{"compound": "H_i defect in amorphous In-Ga-Zn oxide, cation ratio In:Ga:Zn = 2:1:1", "system": "171-atom sample no. 5, Fermi level at the conduction band minimum, against ½H2", "method": "HSE06 (relaxed in HSE06)", "remark": "a learned potential made the glass; the activation energy is too high, to judge by measurements", "E_f + Em (lowest formation energy, long-range migration barrier), q = +1 [eV]": 0.18}